Calculated properties

## NbMo3S3Se5 (Cm), Cl substituting for S (next to 2 Mo and 1 Nb), 1 in 6
GFN1-xTB (tight binding) results
density of states within about 0.4 eV of the Fermi level: 0.322 states/eV per atom